First-principles data

| Formula | System | Functional | Remark | Closest Cl···Mo contact, Cl of the molecule to Mo of the surface [Å] | Closest-contact distance r_min from adsorbate Mo to surface Mo [Å] | Vertical distance of the precursor's Mo above the undisturbed layer's highest heavy atom [Å] | Adsorbate net charge from Bader analysis [e] |
|---|---|---|---|---|---|---|---|
| bare Mo(110) surface | MoCl5 adsorbed on a full inhibitor layer of trichloro(propyl)silane (bound by Si(nPr)Cl3 → SiC3H7* + 3 Cl*; 2.0 per nm²), less one molecule per cell,, in-plane cell area 1.54 nm² | r2SCAN+rVV10 | the inhibitors move aside, over an unknown barrier; the reference layer relaxed to a lower form | 2.47 | 2.59 | -2.0 | -1.80 |